DFT results

Crystal & Symmetry & System & Method & Remark & Result \\
\hline
trigonal Ba₃Mn₂WO₉ (101̄0) & P3̄m1 & outermost layer a half layer of O, subsurface BaMnO, 2 O and BaWO & r2SCAN & - & electron work function 3.95 eV \\
α-Al₂O₃ & R3̄c & carbon-nitrogen pair (C_Al–N_O) & HSE06 & C_Al–N_O(-6) can rearrange into a lower defect; C_Al–N_O(-6) has rearranged away from the named sites; some electrons of C_Al–N_O(-6) may be the host's own; C_Al–N_O(-6) may not be converged; the host may rearrange around C_Al–N_O(-6) & metastable (-5/-6) transition level above the valence band 7.58 eV; metastable (-5/-6) transition level below the conduction band 0.52 eV \\
orthorhombic Ti₂CBi & Pmmn & - & r2SCAN+rVV10 & - & electronic density of states N(EF) with SO coupling 0.37 per eV per atom \\
Mg3Ta6O11 & P-3m1 & (01-11) surface, ending in Ta4O5 over Mg & r2SCAN & - & electron work function 2.84 eV \\
tetragonal TmPd₂Si₂ (001) & I4/mmm & outermost layer a half layer of Tm, subsurface Si & r2SCAN & - & outward displacement of the outermost Tm atoms relative to the slab centre -0.38 Å \\
monoclinic CuNiFeTe₃ & P2₁/m & - & r2SCAN+rVV10 & - & d_interlayer (bulk) 6.65 Å; min. interlayer contact length 3.77 Å \\
Er(SeO3)Cl & Pnma & (010) surface, ending in O over ErSeOCl, from the bulk band edges & HSE06 & 4f levels left out & CBM depth below vacuum 2.42 eV \\
rhombohedral La₃MoO₆ & R3̄ & - & r2SCAN+U & - & enthalpy of formation -3.32 eV per atom \\